{"formula": "Ca2Pt2CoNiP4", "sg": "C222, #21", "xc": "PET-OMat-S (machine-learned potential)", "volume [Å3/atom]": 15.7}
{"formula": "Hf2TiSe3Te3", "sg": "P3m1, #156", "case": "at 0.5 gigapascals", "xc": "r2SCAN", "density of states within about 0.2 eV of the Fermi energy [states/eV per atom]": 0.221}
{"formula": "intermetallic ScPtPdIn", "sg": "F-43m, #216", "case": "-2.4% biaxial strain parallel to (111)", "xc": "PBEsol", "density of states within about 0.2 eV of the Fermi energy [states/eV per atom]": 0.464, "mean carrier speed at the Fermi energy [10⁵ m/s]": 6.641, "strain-induced change in total energy [meV/atom]": 17.43, "mean in-plane stress (negative in compression) [GPa]": -6.897}
{"formula": "intermetallic MnCu8", "sg": "I4/mmm, #139", "case": "same cell size and shape as MnPt8", "xc": "MACE-MPA-0 (machine-learned potential)", "remark": "without LO-TO splitting", "ω_max(Γ) [cm-1]": 139}